Computed values

formula	system	method	remark	energy of the final state with respect to the neutral passivated site alone and a free H$_{2}$O molecule [eV]
Si dangling bond with one Ge, one O and one Si neighbour near the interface of HfO$_{2}$/SiO$_{2}$ on (001)-oriented Si$_{0.5}$Ge$_{0.5}$ strained to Si	0.4 Å into the Si0.5Ge0.5 from interface 4, the lower (001) face of Si0.5Ge0.5 against SiO2, total charge 0, reaction: Si-H + H2O → Si-OH + H2	r²SCAN+rVV10	one path at one site in one model; the products have a lower arrangement; not checked against measurements	-0.60